With r2SCAN+rVV10, we obtain for a CuInP2S6-type monolayer of AgBiP2Se6 at the transition state of uniform reversal with its dipole opposite to the polar form's (the polar form is taken with its dipole pointing up, in an applied vertical field D/ε0, positive upward, atoms held fixed) (remark: not checked against measurements) an energy relative to its polar form at -2 V/nm of -2.9 meV per 10-atom cell, an energy relative to its polar form at -1 V/nm of -0.88 meV per 10-atom cell, an energy relative to its polar form at -0.4 V/nm of 0.31 meV per 10-atom cell, an energy relative to its polar form at 0 V/nm of 1.11 meV per 10-atom cell, an energy relative to its polar form at 0.4 V/nm of 1.89 meV per 10-atom cell and an energy relative to its polar form at 1 V/nm of 3.06 meV per 10-atom cell.